First-principles data

rhombohedral NpIn$_{3}$Na$_{4}$S$_{8}$ [R$\bar{3}$m]
functional: r2SCAN
mean atomic volume: 21.9 Å^3/atom

monoclinic Mn$_{5}$Mg$_{4}$Te$_{3}$O$_{18}$ [C2/c]
functional: r²SCAN+U
nearest-neighbour bond length d(Te–O): 1.91 angstrom
nearest-neighbour bond length d(Mg–O): 1.92 angstrom
nearest-neighbour bond length d(Mn–O): 2.03 angstrom

orthorhombic TaZr$_{3}$C$_{4}$ [Cmmm]
functional: r2SCAN
incompressibility: 257 GPa

rhombohedral NiAgF$_{3}$ [R$\bar{3}$c]
functional: r²SCAN+U
m$_{e}$* in the ab plane: 0.46 m₀
electron effective mass m$_{e}$* along the c direction: 0.49 m₀

cubic ZnCuIrMg [F$\bar{4}$3m]
functional: r2SCAN
interband imaginary permittivity ε″ at 0.5 eV: 85
interband imaginary permittivity ε″ at 0.75 eV: 31
interband imaginary permittivity ε″ at 1 eV: 24
interband imaginary permittivity ε″ at 1.25 eV: 23
interband imaginary permittivity ε″ at 1.5 eV: 15
interband imaginary permittivity ε″ at 2 eV: 14

tetragonal Au$_{3}$K$_{2}$Cs [P4/mmm]
functional: r2SCAN
m$_{e}$* in the ab plane: 0.22 m₀
electron effective mass m$_{e}$* along the c direction: 0.53 m₀

rhombohedral Sr$_{2}$TlKBr$_{6}$ [R3]
functional: r²SCAN+rVV10
mean K Bader volume: 22.4 Å^3
mean Tl Bader volume: 34.7 Å^3
mean Sr Bader volume: 19.6 Å^3
mean Br Bader volume: 45.0 Å^3

orthorhombic Al$_{2}$NiY$_{2}$ [Immm]
functional: r2SCAN
formation energy: -0.45 eV/atom

rhombohedral Ga$_{4}$B$_{6}$O$_{15}$ [R3]
functional: r2SCAN
G-modulus: 59.0 GPa
modulus of elasticity in tension: 147 GPa
Poisson's ratio: 0.25
volumetric mass density: 3.64 g/cm3
bulk modulus under hydrostatic loading: 87.4 GPa
universal anisotropic index: 1.4

C16H6S6 [C2/c]
functional: r²SCAN+rVV10
energy above the ground-state hull: 229 meV/atom
E$_{coh}$: 5.41 eV/atom
volumetric mass density: 1.86 g/cm3

Cs2HgNbBr6 [R-3m]
functional: r²SCAN+rVV10
mean atomic volume: 42.4 Å^3/atom

trigonal ordered Hf$_{1.5}$Zr$_{0.5}$CS [P3m1]
functional: r2SCAN
calculated E$_{g}$ (with SOC): 0.00 eV